DFT results

Task: estimate the PBE result for LuMoCS (space group P63mc).
Answer: volume 15 Å³ per atom